Simulation summary

B2GP-PLYP-D3(BJ)//ωB97X-D3(BJ) gives the gas-phase ion-pair formation e⁻ + ZrCl3(NHMe) → ZrCl3⁻ + NHMe⁺ (rearranged) + e⁻ (remark: not checked against measurements; a ground state's spin is unsure; spin-contaminated) a thermochemical threshold energy at 0 K of 8.78 eV.